rutile SnO2(110) hydroxylated to 4.7 terminal OH and 4.7 bridging OH per nm², surface O atom (bonded to 2 Sn, and to Zn of the adsorbate; 0.7 Å below the adsorbate-free surface's top heavy atom) beside the adsorbed product of the step O-H* + ZnEt2 → O-ZnEt* + C2H6, coverage 0.78 per nm² by r2SCAN+rVV10 (remark: the product may have lower forms) => O–Sn bond length 2.04 Å, surface–adsorbate O–Zn bond length 1.97 Å
amorphous In-Ga mixed oxide with a molar In-to-Ga ratio of 2:1, O atom (bonded to 3 In and 1 Ga at 1.90 to 2.26 Å), defect-free, quenched sample 6 by LAK on r2SCAN geometries (remark: such values missed their lab check; a learned potential made the glass) => ¹⁷O NMR quadrupolar coupling parameter C_Q 1.84 MHz
F diffusion toward the bulk at the Ru/Si-terminated (110) face of RuSi in the CsCl-type structure, the most weakly bound atom of an adsorbed layer of 9.6 F atoms/nm² (7 per cell), with the others left on the surface, from its most stable site on the surface to that up to 2.15 Å deep by rev-vdW-DF2 (remark: not checked against measurements; metastable, as a structure with another adatom moved lies lower; the saddle leads to a state with a displaced host atom) => overall classical barrier height (ZPE excluded) 3.87 eV, ZPE-corrected barrier minus uncorrected barrier -0.01 eV, kinetic prefactor (300 °C) 3.7e+12 s⁻¹
amorphous In-Ga-Zn-O (In:Ga:Zn = 3:1:1), O atom (of those within 4 Å) whose 1s level changes most at interstitial H (charge -1) by LAK ΔSCF on r2SCAN geometries (remark: not checked against measurements; a learned potential made the glass; without the cell's charged background, about 0.2 eV higher per unit of positive charge; some sites aren't minima in HSE06; some sites include a lasting rearrangement of the glass; most sites probably have a lower form) => O 1s core-level shift (CLS) averaged over the 5 sites with 4 In as bonded neighbours and referenced to the mean O binding energy in the defect-free film -0.61 eV, mean core-level binding-energy shift ΔE_B of O 1s (3 sites bonded to 1 In and 2 Ga, zero at the O average of the defect-free film) 0.01 eV, O 1s XPS binding-energy shift from the element's average in the defect-free film (mean over the 3 sites with a bonding environment of 1 In, 1 Ga and 1 Zn) -0.34 eV
m-hafnium(IV) oxide, Nb–H complex (Nb_Hf–H_i), net spin 0 μB at charge +2 and 1 μB at charge +1, in a metastable form at charge +1 by r2SCAN + one-dimensional multiphonon theory with HSE06 coupling (remark: the pair isn't bound at some charges; other routes probably dominate; such values missed their lab check badly, and real capture can be far faster) => direct nonradiative multiphonon electron capture cross section at T = 300 K, initial charge state +2 6.8e-16 cm²
gaseous TeCl(OSiMe3)⁺, doublet, cation of: chloro(trimethylsiloxo)tellurium by ωB97X-D3(BJ) => ZPE 3.186 eV
substitutional Si on an Hf site near the amorphous HfO2/amorphous In3GaZn2O8 interface, 2.5 Å into the amorphous HfO2 from interface 1, at a site bonded to 8 O by hybrid DFT (HSE06) (remark: one site in one model; a metastable level; not converged with the cell's size; this method missed its lab check; includes rebonding) => vertical transition level relative to the a-In3GaZn2O8 valence band maximum, q = +1 → 0 2.59 eV, reorganisation energy released in charge state 0 after vertical charge transition from +1 1.84 eV, configuration-coordinate difference ΔQ between the +1 and 0 charge states 16.6 amu^½ Å
reactant complex of the gas-phase abstraction Ni(acac)2 + NH2 → Ni(CH3C(O)CHC(CH2)O)(acac) + NH3, quartet; acac: acetylacetonate by PW6B95-D3(BJ)//ωB97X-D3(BJ) (remark: not checked against measurements; a ground state's spin is unsure) => ΔH(298 K) relative to separated reactants -63.2 kJ/mol
gaseous Te(CF3), name: (trifluoromethyl)tellurium by binary-encounter-Bethe (BEB) theory on G0W0 levels//ωB97X-D3(BJ) (remark: not checked against measurements) => 10 eV total electron ionisation (EI) cross-section 0.191 Å², 12 eV total electron ionisation (EI) cross-section 0.816 Å², 15 eV total electron ionisation (EI) cross-section 1.85 Å², 20 eV total electron ionisation (EI) cross-section 3.54 Å², 30 eV total electron ionisation (EI) cross-section 6.39 Å², 50 eV total electron ionisation (EI) cross-section 8.86 Å²
4H-carborundum (space group P6_3mc), vanadium-for-Si substitution, 4H polytype, charge -1, spin 1, on the quasi-cubic site of Si, about C3v symmetry, nucleus: Si with 4 C at 1.85 to 1.91 Å, 3.05 Å from the atom with the most spin, mean of 3 alike by hybrid DFT (HSE06) (remark: the isotropic part lacks core polarization) => ²⁹Si A-tensor principal component of least magnitude -15.5 MHz, intermediate-magnitude principal value of the ²⁹Si hyperfine tensor -15.8 MHz, largest-magnitude principal component of A(²⁹Si) -18.3 MHz
ligand redistribution GeH4(g) + Al(C2H5)3(g) → GeH3CH2CH3(g) + AlH(C2H5)2(g) by PBE0-D3(BJ)//ωB97X-D3(BJ) (remark: not checked against measurements) => enthalpy change of the reaction at 298 K 8.7 kJ/mol
β-Si3N4(0001) with 6.0 NH2 and 6.0 NH per nm², band of the C-H stretch of CH2 bonded to C and N (mixed with the C-H stretch of CH3 bonded to N; the lower in wavenumber of 2 such; 4 modes per cell) at the reacting site after the step N-H* + Hf(NEtMe)4 → N-Hf(NEtMe)3* + HNEtMe, 1.5 nm² cell by r2SCAN+rVV10 (remark: the product may have lower forms) => mean internuclear distance r of the bonds taking part in the stretch 1.108 Å, Cartesian force constant of the bonded pair projected onto the bond axis 25.5 eV/Å²
bare, distorted (100) surface of cubic TaN, surface Ta atom (bonded to 5 N, and to C of the adsorbate; 0.4 Å below the adsorbate-free surface's top heavy atom; one of 2 alike) beside reacted CF3 (split into CF2 (on Ta) and F (on Ta)), coverage 0.65 per nm² by RPBE ΔSCF on r2SCAN+rVV10 geometries (remark: its lab check passed, but had no case like this; the thin slab distorts; the surface is metastable, as it has a lower form; the slab is probably too thin, so it may be 0.4 eV off; its calibration, in a metal, may not carry over; other products may be lower) => Ta 4f7/2 BE (vs. E_F, one-point calibration to experiment) 23.38 eV
bimolecular oxidative-addition reaction between IrCl(CO)3(g) and SiH2Cl2(g) producing IrH(SiHCl2)Cl(CO)3(g) by transition-state theory with Eckart tunneling on ωB97M-V//ωB97X-D3(BJ) (remark: this method missed its lab check on rates; may be far slower at low pressure) => log10 of the high-pressure-limit rate constant (cm³ molecule⁻¹ s⁻¹) at 100 °C -17.7, log10 of the high-pressure-limit rate constant (cm³ molecule⁻¹ s⁻¹) at 200 °C -17.2, log10 of the high-pressure-limit rate constant (cm³ molecule⁻¹ s⁻¹) at 300 °C -16.8, log10 of the high-pressure-limit rate constant (cm³ molecule⁻¹ s⁻¹) at 400 °C -16.6
amorphous In-Ga-Zn oxide (In:Ga:Zn = 2:3:1), Ga atom (bonded to 5 O; 3.28 Å from the defect) at an O vacancy (charge 0; the missing O was bonded to 2 In and 1 Ga; nearest metals Ga at 1.5 Å, In at 2.4 Å, In at 2.5 Å, Zn at 2.9 Å and Ga at 2.9 Å) by DFT (r2SCAN) (remark: such values missed their lab check; a learned potential made the glass) => NQCC C_Q for Ga-71 21.3 MHz, EFG asymmetry parameter η 0.07
InAs(110) surface without adsorbates, reaction MeOH → OMe* + H* (dissociative adsorption), 1.57 nm² cell by ωB97M-V//r2SCAN+rVV10 (remark: r2SCAN+rVV10 missed its lab check on barriers) => transition-state energy relative to the adsorbed state 1.75 eV, transition-state energy relative to the separated reactants 0.83 eV, activation energy for the back reaction 0.61 eV
Si→Sb substitution at the coincident-site-lattice interface of C54 TiSi2(001) and TiN(111) with Ti termination, one solute atom per 1.38 nm², matched at 7:19 surface cells, rotated by 4.2°, TiN strained by -3.1% and -3.6%, with a the shortest axis and c the longest by DFT-PBEsol (remark: the same calculation in r2SCAN missed its lab check; an idealized interface, with no sites tried inside the TiN; the host has moments that may be an artifact; the interface was relaxed in a higher electronic state; the conductor would break within itself first) => free-surface minus interface segregation energy per solute atom (Rice-Wang, negative = embrittling), with the solute on the TiSi2 fracture surface -0.84 eV
CoF2(110), reaction Co* + 2 F* + 2 Al(CH3)3(g) → Co vacancy + Co(CH3)2(g) + 2 AlF(CH3)2(g) at a top Co atom (originally bonded to 5 F), 1.25 nm² cell by RPBE//r2SCAN+rVV10 (remark: r2SCAN+rVV10 missed its lab check on which materials etch; its electronic state is in doubt) => net reaction energy per atom removed 0.68 eV
low-density amorphous InGaZnO4 (5.53 g/cm³), O atom (neighbours Ga at 1.80 Å (which has 4 O), In at 2.13 Å (5 O), In at 2.20 Å (5 O); 2.74 Å from the defect) at an O vacancy (charge 0; the missing O was bonded to 2 In and 2 Ga; nearest metals Ga at 1.8 Å, In at 1.9 Å, Ga at 2.4 Å, In at 2.6 Å and Ga at 3.4 Å), 1 eV broadening, energy scale calibrated to ZnO's measured peak by r2SCAN with half a core hole (remark: such values missed their lab check; a learned potential made the glass) => photon energy at which the O K-edge absorption cross section first reaches 0.25 Mb 531.94 eV, normalized first moment of the O K-edge XAS spectrum over 528–548 eV 538.48 eV, O K-edge XAS peak position (1st of 3 peaks) 533.2 eV, O K-edge absorption peak energy (2nd of 3 peaks) 535.7 eV, energy of the 3rd of 3 peaks in the O K-edge XAS spectrum 543.4 eV
amorphous In-Zn oxide (In:Zn = 1:1), O atom (neighbours Zn at 1.91 Å (which has 4 O), Zn at 2.00 Å (4 O), Zn at 2.01 Å (4 O), In at 2.13 Å (4 O); 2.89 Å from the defect) at an O vacancy (charge 0; the missing O was bonded to 1 In and 2 Zn; nearest metals Zn at 1.4 Å, Zn at 1.7 Å, In at 1.9 Å, Zn at 3.4 Å and Zn at 3.5 Å) by LAK ΔSCF on r2SCAN geometries (remark: not checked against measurements; a learned potential made the glass) => ΔBE(O 1s) relative to the O mean in the defect-free film 0.04 eV
amorphous In-Ga-Zn-O (In:Ga:Zn = 5:1:6), O atom (neighbours Zn at 1.88 Å (which has 3 O), In at 2.04 Å (3 O), In at 2.15 Å (6 O); 2.84 Å from the defect) at an O vacancy holding one H (charge 0; as H on metal; the missing O was bonded to 1 In, 1 Ga and 1 Zn; nearest metals Ga at 2.0 Å, In at 2.1 Å, Zn at 2.5 Å, Zn at 3.3 Å and Zn at 3.7 Å) by HSE06 on r2SCAN geometries (remark: not checked against measurements; a learned potential made the glass; it may ionize in a larger cell; this form is never the stable one in HSE06) => one-third of the trace of the ¹⁷O hyperfine tensor -21.2 MHz, principal value of A(¹⁷O) with the smallest magnitude -9.8 MHz, ¹⁷O hyperfine tensor eigenvalue of second-largest magnitude -10.4 MHz, largest-magnitude principal value of the ¹⁷O hyperfine tensor -43.6 MHz
gaseous diethyl sulfide (Et2S), C atom (bonded to 2 H, C and S; one of 2 alike), isolated molecule by all-electron r2SCAN ΔSCF on r2SCAN+rVV10 geometries => XPS chemical shift of C 1s vs. C bonded to 4 H in CH4(g) 0.23 eV
RuO2 (space group P42/mnm), interstitial P, most stable site, P next to 3 O, host Ru displaced off the lattice sites by DFT (r2SCAN) (remark: run without spin, though r2SCAN would give the crystal moments) => shortest P-O interatomic distance 1.54 Å, P–vacancy distance (vacancy on the nearest ideal Ru site) 0.73 Å
ZnTe (space group F-43m), Sb on Zn's site, net spin 1 μB at charge 0 and 0 μB at charge -1 by DD-r2SCAN (remark: one vibration describes it poorly; such values missed their lab check) => mean number of phonons emitted (Huang–Rhys factor) on relaxing in charge state 0 from the charge -1 geometry 52, effective phonon energy at charge 0, 0/-1 configuration coordinate 14 meV, mean number of phonons emitted (Huang–Rhys factor) on relaxing in charge state -1 from the charge 0 geometry 36, effective phonon energy at charge -1, 0/-1 configuration coordinate 13 meV, emission linewidth at 0 K for electron capture by the 0 charge state 0.08 eV, FWHM at 0 K of the luminescence from hole capture by a centre of charge -1 0.11 eV